Calculated properties

Compound & Symmetry & Case & Functional & Result \\
\hline
cubic RbKPtCl$_6$ & F-43m, no. 216 & - & GGA-PBEsol & calculated E$_{gap}$ 1.75 eV \\
trigonal HgCd$_2$S$_2$Se & P3m1, no. 156 & - & Stillinger-Weber (force field) & average volume per atom 25.9 A^3/atom \\
cubic ordered Cs$_{0.25}$Rb$_{0.75}$H & Pm-3m, no. 221 & - & PW91 & hole effective mass m$_h$* harmonically averaged over directions 0.776 m0 \\
tetragonal ordered Ge$_{0.5}$Si$_{0.5}$O$_2$(001) surface & P-42$_1$m, no. 113 & 16.7 Å film & HSE06@PBE & calculated lowest direct bandgap 2.769 eV \\